Simulation summary

We ran B3LYP on BeHgGe2P4 (Ama2) (remark: doubtful: it includes the strain energy of another functional's geometry) and found that its relative energy vs. I-4 ordering is 28.36 meV per atom.